Calculated properties

Formula, Theory, Result
"Si hopping along Si³⁺-O-Si⁴⁺ at a Si(110)/SiO2 interface, model C (across 33: Si-O-Si 156°)", "r2SCAN (CP2K, relaxed)", formation energy relative to the atom in crystalline Si 3.66 eV; migration barrier 3.09 eV
"Sb for Si in plane 2 (site 3, with 2 Ti and 3 Si as neighbours) at a contact of amorphous Ti0.50Si0.50 on Si, sample 23", HSE06+SOC, segregation energy from the bulk -0.692 eV; shift of the electron barrier -0.298 eV